| Compound | Symmetry | System | Method | E_f [eV/atom] |
|---|---|---|---|---|
| Ba5Tc6O18 | P-6m2 | - | DFT-r2SCAN | -2.27 |
| Ti3GaB8 | P6/mmm | - | DFT-r2SCAN | -0.65 |
| AlRhS3 | R-3 | - | r²SCAN+rVV10 | -0.85 |
| LaMn3AlN4 | I41/a | - | DFT-HSE06 | -0.88 |
| ZnWN2 | P63/mmc | - | DFT-r2SCAN | -0.41 |
| Cr2Pd2Pt | I4/mmm | - | DFT-r2SCAN | -0.29 |
| Li3MgBe2P3 | I4mm | - | DFT-r2SCAN | -0.68 |
| Ni2Rh2O5 | P321 | - | r²SCAN+U | -1.05 |
| MnFe6H | I4/mmm | - | DFT-r2SCAN | 0.03 |
| Cu2Mo2O5 | Pmma | - | DFT-r2SCAN | -1.56 |
| YTh4CoPd14 | C2/m | - | DFT-r2SCAN | -0.86 |
| TaSiO4 | P21 | - | DFT-r2SCAN | -2.91 |
| Mn4Co4Ge7 | I4/mmm | - | DFT-r2SCAN | -0.09 |
| W3Fe7Si2 | P3m1 | - | DFT-r2SCAN | -0.10 |
| In2CrTe6 | C2/m | - | r²SCAN+rVV10 | -0.23 |
| BaSnMoO6 | P-1 | - | DFT-r2SCAN | -2.40 |
| Nb3C | C2/m | NSP calculation | DFT-r2SCAN | -0.41 |
| ZrTiGe2N5 | C2/m | - | DFT-r2SCAN | -0.91 |
| TaFeAl2 | R3m | - | DFT-r2SCAN | -0.25 |
| RuNF2 | P21/c | - | r²SCAN+rVV10 | -1.16 |
| LiNbO3-type ZnSnO3 | R3c | - | DFT-HSE06 | -1.59 |
| MgNiGe3As4 | P-1 | no spin | r²SCAN+rVV10 | -0.19 |
| CuHg3AlO5 | P1 | - | r²SCAN+rVV10 | -1.20 |
| Fe3VSeS3 | Cc | - | r²SCAN+D4 | -0.65 |